With DFT (r2SCAN), we obtain for Pd2Cu3Ga8 (Cmmm) a volume per atom of 15.7 Å³/atom. Calculations on Ti3Rh4Zn (R-3m) with DFT (r2SCAN) yield a volume per atom of 14.4 Å³/atom. With r²SCAN+rVV10, we obtain for In8SnBi6 (R-3) a volume per atom of 31.3 Å³/atom. Calculations on YbFe4Al8 (I4/mmm) with DFT (r2SCAN) yield a volume per atom of 14.6 Å³/atom.